{"formula": "clean Si0.5Ge0.5(100)-p(2×2) with buckled dimers", "case": "O atom (bonded to 2 H, and to Si of the surface) of intact adsorbed H2O, coverage 0.82 × 10¹⁴ cm⁻²", "xc": "r²SCAN+rVV10", "remark": "one random arrangement of the alloy", "shortest O–H bond length [angstrom]": 0.97, "longest O–H bond length [angstrom]": 0.98, "O–Si bond length to the surface [angstrom]": 1.97, "Δz above the uppermost heavy atom of the adsorbate-free surface [angstrom]": 1.1}
{"formula": "NiSi", "sg": "Pnma", "case": "free-standing 1.11 nm thick (001) film, 16 atomic layers, both faces Si-terminated and cut 0.59 Å above the next Ni layer, with 5.9 H atoms/nm² adsorbed in an ordered layer on the top face, 300 K, current along [100]", "xc": "PBEsol on rescaled r²SCAN geometries", "remark": "not checked against measurements", "width-normalized ballistic conductance [G₀/nm]": 5.32, "Sharvin conductance per unit cross section GSh/A [×10¹⁵ S/m²]": 0.371, "area-normalized ballistic conductance relative to bulk": 0.567, "conductivity relative to bulk at the same constant relaxation time": 0.300, "ballistic conductance ratio G/G_clean (same crystallographic direction)": 0.853}
{"formula": "the gas-phase ligand exchange WH(O)2Cl + AlH3 → WH2(O)2 + AlH2Cl", "xc": "transition-state theory with Eckart tunneling on ωB97M-V//ωB97X-D3(BJ)", "remark": "not checked against measurements; in ωB97M-V at 300 °C it's limited by collisions, so only an upper bound; overstated, as the saddle lies below the reactants; the pair may be trapped as a complex", "log₁₀[k∞(100 °C)/(cm³ molec⁻¹ s⁻¹)]": -9.4, "log₁₀[k∞(200 °C)/(cm³ molec⁻¹ s⁻¹)]": -9.3, "log₁₀[k∞(300 °C)/(cm³ molec⁻¹ s⁻¹)]": -9.3, "log₁₀[k∞(400 °C)/(cm³ molec⁻¹ s⁻¹)]": -9.3}
{"formula": "C substituting for O together with added H near the amorphous SiO2/amorphous InGaZnO4 interface (structural model 2)", "case": "d_int = 3.7 Å (in a-InGaZnO4, from interface #1)", "xc": "HISS", "remark": "one site in one model; shallow levels aren't counted; the passivant doesn't stay bonded at the defect; includes a wider rearrangement of the stack; its depth differs with its charge", "stable defect charge at EF − EV = 0, with EV that of a-InGaZnO4 [e]": 7, "q(EF = E_CBM), a-InGaZnO4 [e]": -1}